Ba$_4$Ta$_2$O$_9$ (0001) (P6$_3$/m) with a HfO$_2$ (111) (Fm$\bar{3}$m) overlayer | r2SCAN+rVV10 with HSE06 band edges | band offset VBM(HfO$_2$) − VBM(Ba$_4$Ta$_2$O$_9$) -3.67 eV | band offset CBM(HfO$_2$) − CBM(Ba$_4$Ta$_2$O$_9$) -3.84 eV
CrN (100) (Fm$\bar{3}$m)/PtGeSe (010) (Pca2$_1$) junction | r2SCAN+rVV10 | ideal work of separation (W$_{sep}$) 1.04 J/m2 | minimum atom–atom distance between film and substrate 2.54 Å | interface dipole potential -1.02 eV